{"formula": "ScHfAu4", "sg": "C2/m", "xc": "DFT (PBEsol)", "enthalpy of formation [eV atom⁻¹]": -0.76}
{"formula": "Ba1 Hg1 Mg1 Sb2", "sg": "Pnma", "xc": "HSE06+D3", "calculated band gap [eV]": 0.56}
{"formula": "Al10 C10 Ca4 Mg1", "sg": "P3̄m1", "xc": "HSE06, without spin-orbit coupling", "calculated photodiode E_g [eV]": 1.63}
{"formula": "N1 Sb1 Zr2", "sg": "P6₃/mmc", "xc": "r2SCAN meta-GGA", "enthalpy of formation [eV atom⁻¹]": -1.25}
{"formula": "In3BrCl3", "sg": "Pm-3m", "xc": "r2SCAN+rVV10", "bulk modulus B_0 [GPa]": 29}
{"formula": "iron(III) vanadate (FeVO₄)", "sg": "P1̄", "xc": "HSE06, on the structure from r2SCAN+U, of the electrons alone, at long wavelengths", "optical refractive index": 2.629, "birefringence": 0.309}
{"formula": "Be2ZrGeN4", "sg": "I-42m", "xc": "r2SCAN meta-GGA", "ε_elec from r2SCAN": 6.07}
{"formula": "Ti3Ru5B2", "sg": "P4/mbm", "xc": "r2SCAN meta-GGA", "volumetric mass density [g cm⁻³]": 8.80, "energy above the convex hull of competing phases [meV/atom]": 22, "energy of cohesion [eV atom⁻¹]": 6.46, "density of states at the Fermi level [per eV per atom]": 0.62}
{"formula": "Hf3 Nb1 Os1 Re3", "sg": "P4mm", "case": "spin-orbit: if heavy", "xc": "Eliashberg theory (on r2SCAN's linear response, with PBEsol's spin-orbit correction)", "r2SCAN superconducting transition temperature from isotropic Eliashberg theory including any spin-orbit correction [K]": 0.0, "anisotropic Eliashberg T_c (r2SCAN, with any spin-orbit correction) [K]": 0.0, "r2SCAN electron-phonon coupling constant λ including any spin-orbit correction": 0.27, "Allen-Dynes logarithmic average frequency ω_ln (r2SCAN, any SOC correction included) [meV]": 17.2, "Sommerfeld coefficient γ (r2SCAN, SOC-corrected where applicable) [mJ/(mol K²)]": 12.29, "λ⟨ω²⟩ [meV²]": 95}
{"formula": "(111)-oriented Al1 O1 Sc1 Y2 surface", "sg": "P4/mmm", "xc": "r2SCAN meta-GGA", "specific surface energy [J m-2]": 1.25}
{"formula": "LiPr4Ga12", "sg": "Im-3m", "xc": "r2SCAN meta-GGA", "remark": "4f moments left out", "net magnetic moment μ [μB/atom]": 0.00}
{"formula": "B2 O6 Pb1 Sr1", "sg": "R3̄", "xc": "DFT (PBEsol)", "refractive index n from the PBEsol ion-clamped permittivity": 1.98, "ħω_min of the phonons linking the VBM to the CBM [meV]": 8.1}
{"formula": "Al2 Mg1 N4 Si1", "sg": "Pc", "xc": "DD-RSH-CAM", "calculated band gap [eV]": 6.32}
{"formula": "(131)-oriented Hf3 S6 Sr1 surface", "sg": "C2/m", "xc": "r2SCAN+rVV10", "workfunction [eV]": 3.73}
{"formula": "La4 Ni1 Te4", "sg": "P4̄3m", "xc": "r2SCAN meta-GGA", "redness minus yellowness (a* − b*)": -13}
{"formula": "Be2 O3 Zn1", "sg": "Imm2", "case": "temperature: 300", "xc": "Boltzmann equation in PET-MAD, on a structure that the potential relaxed and DFT didn't", "direction-averaged lattice thermal conductivity at room temperature from the phonon BTE with a machine-learning interatomic potential [W m-1 K-1]": 39.62, "phonon thermal conductivity in the direction of highest conductivity at room temperature from Boltzmann transport calculations with an ML potential [W m-1 K-1]": 52.66, "MLIP-BTE phonon thermal conductivity at room temperature, minimised over all directions [W m-1 K-1]": 29.85, "lattice thermal conductivity anisotropy ratio κ_max/κ_min at room temperature (BTE, machine-learned potential)": 1.76, "isotopically pure mean κ_L at room temperature (MLIP, BTE) [W m-1 K-1]": 41.89, "avg. phonon linewidth/frequency (300 K, BTE, ML potential) [%]": 0.75}